DFT results

Calculations on Sc₄Se₅S [Fdd2] with LDA (remark: doubtful: it includes the strain energy of another functional's geometry) yield an energy of formation of -1.9 eV/atom. With PBEsol, we obtain for Ba₅AsP₇ [Cm] (remark: doubtful) a mean electron mass of 0.51 m_e. Calculations on W₃Ru₅ [P6̄m2] with HSE06 (remark: doubtful: it includes the strain energy of another functional's geometry) yield an energy of formation of 0.1 eV/atom. Calculations on TlGeI₃ [R3̄] with PBEsol yield a hole mass (harmonic mean over directions) of 0.377 m_e, a shear modulus (Hill average) of 4.44 GPa, a Young's modulus (Hill average) of 12.24 GPa, an elastic constant C11 of 19.51 GPa and an elastic constant C12 of 13.15 GPa. With MACE-MPA-0 (machine-learned potential), we obtain for Cu₂Al₂SeS₃ [C2] an energy of formation of -0.8 eV/atom. With PBEsol, we obtain for α-rhombohedral elemental boron (-2.4% equibiaxial strain in (0001)) (remark: without LO-TO splitting) a top optical phonon of 1210 cm-1. Calculations on HfV2Al2In2 [Imm2] with PBEsol yield a bulk modulus of 127 GPa. Calculations on BaSrSn₂S₆ [Amm2] with LDA yield an energy of formation of -1.3 eV/atom. Calculations on PdAuCu₂ [R3m] with BLYP yield a volume of 15 Å³/atom. Calculations on SrNiF₆ [R3̄] (in the unit cell of CaNiF₆) with r2SCAN yield a calculated band gap of 2.4 eV. Calculations on TiNbC [Cm] with HISS yield a density of states within about 0.4 eV of the Fermi level of 0.459 states/eV per atom. Calculations on MgGe₃S₂Se₂ [R3̄m] with r2SCAN yield a lowest optical phonon at the zone centre (negative if imaginary) of -88.91 cm⁻¹. With r2SCAN+SOC, we obtain for TiZrSb [I4/mmm] a volume of 21 Å³/atom. Calculations on Mn4TlAl [Cmmm] with HSEsol yield a volume of 12 Å³/atom. With PET-OMat-S (machine-learned potential), we obtain for delafossite AgInO2 [R-3m] (+2.4% uniaxial strain along [1-100], other dimensions held) an energy relative to the unstrained cell of 4.022 meV/atom and a uniaxial stress, positive in tension of 3.432 GPa. Calculations on Hg₂Zn₄S₅Se [R3m] (+1% equibiaxial strain in (0001)) with HSE06 (remark: without LO-TO splitting) yield a top optical phonon of 331 cm-1. With PBEsol, we obtain for bismuth tungsten oxide (Bi₂WO₆) [Aea2] (at p = 8 GPa) (remark: doubtful: two programs disagree under PBEsol) a calculated smallest direct gap of 1.501 eV. Calculations on Mg₂ScSn [P4/mmm] (at p = 2 GPa) with LDA yield a lowest optical phonon at the zone centre (negative if imaginary) of 155.5 cm⁻¹. With LAK, we obtain for CsBeBr3 [Cmc21] (remark: doubtful: it relaxed to a cell whose proportions differ from the given one's by over 8%) a volume of 33 Å³/atom. With HSE06, we obtain for SnGe₆Si [P3m1] a lowest optical phonon at the zone centre (negative if imaginary) of 46.35 cm⁻¹. Calculations on MgCdZn₃Te₅ [R3m] with SevenNet-0 (machine-learned potential) yield an energy of formation of -0.6 eV/atom. With LDA, we obtain for In₂GaN₃ [P3̄m1] a hole mass (harmonic mean over directions) of 0.585 m_e. Calculations on Bi₃SbIn₄O₁₂ [Pm] with PBEsol yield a bulk modulus of 140 GPa. Calculations on BeZn₄SeTe₄ [Imm2] (+1.5% equibiaxial strain in (100)) with PBEsol yield a lowest optical phonon at the zone centre (negative if imaginary) of 44.22 cm⁻¹.